First-principles data

When stannite copper cadmium tin selenide [I-42m] is calculated with r2SCAN+rVV10, the compression modulus is 64 GPa. We ran r2SCAN+U on 2H-silver ferrite and found that its compression modulus is 149 GPa. We ran r²SCAN on Ta₂GeC [P6₃/mmc] and found that its compression modulus is 225 GPa. When ScHfTi₆N₈ [Fm-3m] is calculated with r²SCAN, the compression modulus is 278 GPa. We ran r²SCAN on Li₂Cd₅O₅ [Amm2] and found that its compression modulus is 83 GPa. We ran r²SCAN on Sr₂PtAs₂ [Immm] and found that its compression modulus is 62 GPa. When Tl₂HfTe₃ [P2₁/m] is calculated with r²SCAN, the compression modulus is 24 GPa. When Ca₂RhCu₃ [R-3m] is calculated with r²SCAN, the compression modulus is 90 GPa.